First-principles data

formula & system & theory & remark & result \\
\hline
TiN(100) (clean surface) & reaction MoCl5 → MoCl4* + Cl* at a full inhibitor layer of benzoic acid (bound by PhCOOH → C7H5O2* + ½ H2; 5.6 per nm²), 1.78 nm² cell, gas at 10 Pa & transition-state theory on optB88-vdW//r2SCAN+rVV10 & not checked against measurements; a surface atom is drawn up, over an unknown barrier; each molecule is taken to wait as the bound ion; from a constrained structure, not a true saddle; the adsorbed precursor is ionized, so this holds only at about one per cell; with estimated vibrations & Arrhenius parameter E$_a$ for the rate constant from the adsorbed state at 400 °C 6.16 eV; base-10 logarithm of the unimolecular rate constant from the adsorbed state in s⁻¹ at 400 °C -35.3 \\
bare (0001) face of ruthenium & HfCl4 adsorbed on a full inhibitor layer of butyltrihydroxysilane (bound by Si(nBu)(OH)3 → SiC4H11O3* + ½ H2; 5.1 per nm²), less one molecule per cell,, 1.57 nm² cell & r2SCAN+rVV10 & it binds more strongly between the inhibitors; the reference layer relaxed to a lower form & minimum Hf(molecule)–H(inhibitor) distance 2.81 Å; z(Hf, precursor) − z(top heavy atom, undisturbed layer) 1.3 Å; net QTAIM (Bader) charge of the adsorbed species 0.00 e \\
a-HfO$_2$ (6.7 OH/nm²) & reaction [C6H6N]* + Hf(NO3)4 → NO3* + [C6H6N]Hf(NO3)3 at a full inhibitor layer of aniline (bound by aniline + OH* → C6H6N* + H2O; 4.2 per nm²), less one molecule per cell,, 1.19 nm² cell & rev-vdW-DF2//r2SCAN+rVV10 & not checked against measurements; one patch of a glass that a learned potential made & ΔE$_{rxn}$ (separated reactants → separated products) 0.19 eV \\
bare (110) face of tungsten & tris(dimethylamino)silane adsorbed on a full inhibitor layer of aniline (bound by aniline → C6H6N* + ½ H2; 2.7 per nm²), less one molecule per cell,, 1.48 nm² cell, gas at 10 Pa & transition-state theory on r2SCAN+rVV10 & not checked against measurements; with estimated vibrations & log10 θ$_{mol}$,eq (fractional, non-reactive) at 250 °C -4.5 \\